Calculated properties

HSE06 on r²SCAN geometries run on amorphous InGaZnO_x (In/Ga/Zn molar ratio 1/2/1), O atom (of a hydroxyl; neighbours Ga at 1.86 Å (which has 5 O), In at 2.14 Å (6 O), In at 2.61 Å (4 O); H at 1.006 Å; 1.01 Å from the defect) at interstitial H (charge -1; as a hydroxyl; nearest metals Ga at 2.3 Å, In at 2.4 Å, Ga at 2.6 Å, Zn at 2.6 Å and In at 2.6 Å) (remark: such values missed their lab check; a learned potential made the glass; metals trap two of the electrons, and in HSE06 such forms are almost never as stable as charge +1; includes a lasting rearrangement of the glass) finished: NQCC C_Q for ¹⁷O = 4.57 MHz, asymmetry ηQ of the quadrupole coupling tensor = 0.61
harmonic transition-state theory on r²SCAN+rVV10//rev-vdW-DF2 run on reaction SiH3CH3* → CH3* + SiH3* on Si-terminated IrSi(011) (axes b < a < c) precovered with 3.2 (Cp) per nm², surface cell area 1.57 nm² (remark: the same calculation in rev-vdW-DF2 missed its lab check on clean surfaces' barriers; only an estimate, as no saddle converged) finished: log10(kf/s⁻¹) at 200 °C = -6.5, log10(kf/s⁻¹) at 300 °C = -3.4, log10(kf/s⁻¹) at 400 °C = -1.3, 300 °C reverse rate constant per site at unit coverages, log10(k/s⁻¹) = -14.5, log₁₀ of the reaction probability per gas-surface collision at 300 °C, without blocking by the layer = -16.1
transition-state theory on optB88-vdW//r²SCAN+rVV10 run on amorphous Si3N4 with 4.3 NH2 and 4.3 NH per nm², reaction RuO4 → RuO4* (in which the surface's Si-N bond parts) at a full inhibitor layer of trichloro(propyl)silane (bound by Si(nPr)Cl3 + H* → SiC3H7Cl2* + HCl; 2.6 per nm²), less one molecule per cell,, 1.16 nm² cell, gas at 10 Pa (remark: not checked against measurements; a structure isn't fully relaxed; from a constrained structure, not a true saddle; its edge-sharing tetrahedra may be unusually reactive; its electronic state is in doubt; one patch of a glass that a learned potential made; the slab has a lower form; with estimated vibrations) finished: log10 of the rate constant from the adsorbed state in s⁻¹ at 250 °C = -22.5
LAK on r²SCAN geometries run on glassy InGaZnO4, In atom (neighbours O at 2.09, 2.14, 2.17, 2.32 and 2.41 Å; H at 1.90 Å; nearest metal Zn at 3.05 Å; 1.9 Å from the defect) at interstitial H (charge -1; as H on metal; nearest metals In at 1.9 Å, Zn at 2.1 Å, Ga at 2.1 Å, Zn at 2.3 Å and In at 3.1 Å) (remark: such values missed their lab check, which had only other elements; a learned potential made the glass; usually not the lowest form at this charge) finished: ¹¹⁵In quadrupole coupling C_Q (eQV_zz/h) = 300 MHz, asymmetry ηQ of the quadrupole coupling tensor = 0.28
LAK on r²SCAN geometries run on glassy In2O3, O atom (bonded to 3 In; 3.41 Å from the defect) at an O vacancy holding one H (charge +1; as H on metal; the missing O was bonded to 3 In; nearest metals In at 1.9 Å, In at 2.3 Å, In at 2.4 Å, In at 3.4 Å and In at 4.0 Å) (remark: such values missed their lab check; a learned potential made the glass) finished: NQCC C_Q for ¹⁷O = 4.56 MHz
DFT-r2SCAN run on osmium in P63/mmc, hexagonal, migration of the O interstitial, at the highest-energy saddle point for 3D diffusion, O coordinated by 4 Os finished: q_Bader(O) = -0.97 e, O Bader volume = 6.8 Å^3
DFT-r2SCAN run on C2/m β-Ga2O3 with 1.67% Zr substitution on the Ga sublattice (6.3×10²⁰ dopants/cm³), neutral dopant in a periodic supercell, site coordinated by 6 O, undoped r2SCAN lattice parameters, without SOC (remark: not checked against measurements) finished: cell volume times rms matrix element of the dopant potential between conduction states separated by 0.56 Å⁻¹ and lying 0.92 eV from the band edge = 15 eV Å³
DFT-r2SCAN run on glassy Ga2O3, O atom (bonded to 3 Ga; 3.72 Å from the defect) at interstitial H (charge -1; as H on metal; nearest metals Ga at 1.6 Å, Ga at 2.8 Å, Ga at 2.9 Å, Ga at 3.0 Å and Ga at 3.2 Å) (remark: not checked against measurements; a learned potential made the glass; usually not the lowest form at this charge; without the cell's charged background, about 0.2 eV higher per unit of positive charge; with the core hole its sign may differ) finished: O 1s binding energy shift without final-state effects, relative to the O average in the defect-free film = 0.55 eV, O 1s binding energy shift in the initial-state approximation, relative to the same atom without the defect = 0.01 eV
ωB97M-V//ωB97X-D3(BJ) run on gaseous RhH3, name: rhodium trihydride finished: ΔE_relax (cation, neutral geometry → rearranged cation geometry) = -1.08 eV, energy change of the anion on relaxation from the neutral geometry = -0.36 eV
transition-state theory on rev-vdW-DF2//r²SCAN+rVV10 run on amorphous TiO2 with 4.1 OH per nm², H2O adsorbed on a full inhibitor layer of aniline (bound by aniline + OH* → C6H6N* + H2O; 2.7 per nm²), 1.46 nm² cell, gas at 10 Pa (remark: r2SCAN+rVV10 missed its lab check on layers' densities and losses; one patch of a glass that a learned potential made) finished: log₁₀ of the equilibrium fractional surface coverage of the undissociated molecule at 250 °C, reactions excluded = -6.9
PBE0-D3(BJ)//ωB97X-D3(BJ) run on gas-phase dissociative ionization e⁻ + dmbd → CH3C(CH2)CCH2 + CH3⁺ + 2 e⁻, parent molecule: 2,3-dimethyl-1,3-butadiene finished: 0 K thermochemical threshold energy = 13.70 eV
ωB97M-V//ωB97X-D3(BJ) run on gas-phase dissociation OPh⁺ → Ph + O⁺, parent molecule: phenoxyl radical (remark: not checked against measurements; unsure, as CCSD(T) disagrees) finished: fragmentation energy at 0 K = 10.73 eV
LC-ωPBE-D3(BJ)/SMD//B3LYP-D4 run on Si-Si bond oxidation by H2O2 in water (silicon cluster model Si(OH)3-SiH3), reactants plus 4 explicit H2O, etchant conc. 1 M, multistep oxidative route (remark: this method missed its lab check) finished: Gibbs free energy of the reactant complex relative to the separated reactants at 25 °C = 16.8 kJ mol⁻¹, ΔG(INT) vs. separated reactants (adduct, 25 °C) = 73.8 kJ mol⁻¹, relative free energy ΔG of transition state 2 (2 H transfers accompanying Si–O formation and rupture of Si–Si and O–O) at 25 °C with the separated reactants taken as zero = 113.7 kJ mol⁻¹, Gibbs energy ΔG of the post-reactive complex relative to the reactants at infinite separation (25 °C) = -528.9 kJ mol⁻¹
PBE0-D3(BJ) on r²SCAN+rVV10 geometries run on ZrO2 with an amorphous structure, one Ne atom, passing through a ring of 4 Zr and 4 O at one periodic cell's bottleneck, centred 1.56 Å from the nearest atom of the undisturbed structure, closest contact 2.07 Å between Ne of the gas and O of the glass (remark: not checked against measurements; a learned potential made the glass) finished: energy barrier for permeation from the gas phase to the highest saddle point on the most favourable path through the glass = 2.75 eV, energy barrier for diffusion along the easiest path through the glass (highest point minus lowest-energy site) = 2.36 eV
ωB97M-V//ωB97X-D3(BJ) run on gas-phase dissociation Hf(OiPr)2⁻ → Hf(OiPr) + OiPr⁻ (remark: not checked against measurements) finished: fragmentation energy at 0 K = 3.62 eV
rev-vdW-DF2//r²SCAN+rVV10 run on initially bare amorphous Al2O3, after replacing 7.2 O per nm² by 2 F each, reaction O(surface) + F2(g) → 2 F(surface) + 1/2 O2(g), 1.11 nm² cell (remark: not checked against measurements; a rebuilt layer, which a real surface needn't reach; one patch of a glass that a learned potential made; the slab may be too thin) finished: average ΔE of reaction over the coverage range from zero to the present coverage = -4.79 eV